formula	symmetry	case	method	remark	surface formation energy [J/m^2]	experiment
Ni3 Sb2 Sn2	C2/m, No. 12	(001) surface plane, 10.2 Å slab	PBEsol	-	0.9	-
cubic SbNa3	-	(110) surface plane, 10.7 Å slab	PBE	-	0.3	-
chalcopyrite MgSiP2	-	(110) surface plane, 12.2 Å slab	MACE-MPA-0 (machine-learned potential)	-	0.9	-
L11 CuNi	-	(11-20) surface plane, 8.7 Å slab	PBE	doubtful: it includes the strain energy of another functional's geometry	2.0	-
rutile MoO2	P4_2/mnm, No. 136	(001) surface plane, 4.7 Å slab	PET-OMat-S (machine-learned potential)	doubtful: the cells may differ in a second way, such as a distortion that only some of them made, so their differences needn't come from the stated change	2.0	-
As2 Ga3 In1 P2	Cm, No. 8	(010) surface plane, 4.0 Å slab	SevenNet-l3i5 (machine-learned potential)	-	0.5	-
δ-WN	P-6m2, No. 187	(11-20) surface plane, 8.5 Å slab	PET-OMat-S (machine-learned potential)	-	1.7	-
Al2 Co1 Ru1	P4/mmm, No. 123	(110) surface plane, 8.2 Å slab	WC	doubtful: it includes the strain energy of another functional's geometry	2.4	-
Hf1 Se1	P-6m2, No. 187	(11-20) surface plane, 8.7 Å slab	WC	doubtful: it includes the strain energy of another functional's geometry	1.7	-
Ge1 Mo1 Si1	I4mm, No. 107	(110) surface plane, 6.9 Å slab	PBE	doubtful: it includes the strain energy of another functional's geometry	1.9	-
CuAl2-type Ta2Ni	I4/mcm	(101) surface, 9.4 Å film	PET-MAD-S 1.6 (machine-learned potential)	-	3.0	-
Al1 As1 Ga2 P2	P3m1, No. 156	(11-20) surface plane, 3.9 Å slab	PET-OMAD-S (machine-learned potential)	-	0.7	-
CuAl3	C2/m	(010) surface, 5.6 Å film	EAM (force field)	-	1.2	-
delafossite PdCoO2	R-3m, No. 166	(11-20) surface plane, 5.6 Å slab	PBEsol	-	1.7	-
ordered AlAs0.75Sb0.25	Cm, No. 8	(010) surface plane, 8.2 Å slab	MACE-MPA-0+D3(BJ) (machine-learned potential)	-	0.8	-
L12 ZrIr3	Pm-3m, No. 221	(111) surface plane, 4.6 Å slab	LDA	-	3.0	-
ordered W0.5Mo0.5	Cmmm, No. 65	(010) surface plane, 4.5 Å slab	EAM (force field)	-	2.4	-
ordered In0.5Al0.5P	P-4m2, No. 115	(100) surface plane, 14.0 Å slab	PBEsol	-	0.8	-
Ir1 Pd2	Cmmm, No. 65	(010) surface plane, 11.6 Å slab	PBE	-	2.4	-
Al1 Co1 W1	P3_112, No. 151	(0001) surface plane, 10.7 Å slab	LDA	-	2.1	-
rock-salt BaO	Fm-3m	(110) surface, 9.8 Å film	MACE-MPA-0 (machine-learned potential)	-	0.8	-
Bi2 Sn1 Zn1	R3m, No. 160	(11-20) surface plane, 4.6 Å slab	r2SCAN	doubtful: it includes the strain energy of another functional's geometry	0.4	-
orthorhombic MgSiN2	Pna2_1, No. 33	(100) surface plane, 13.2 Å slab	r2SCAN	doubtful: it includes the strain energy of another functional's geometry	2.1	-
alpha-cristobalite SiO2	-	(001) surface plane, 5.3 Å slab	TPSS	doubtful: it includes the strain energy of another functional's geometry	2.1	SiO2 (amorphous): mean surface energy = 0.259 J/m² (296 K, surface enthalpy, dried precipitated silica gel, heat of solution calorimetry)